Computed values

Compound  System  Method  Remark  Ground-state IAO charge of Hf [e]
a-HfO2/a-In3GaZn2O8 stack  Hf atom (bonded to 7 O at 2.03 to 2.30 Å; bonded to the added O; 3.2 Å into the amorphous HfO2 from the interface) at interstitial O (charge -2; 2.7 Å into the amorphous HfO2 from the interface) in a stack  DFT-HSE06  one small model of the interface; includes a wider rearrangement of the stack; atoms move off their sites  1.57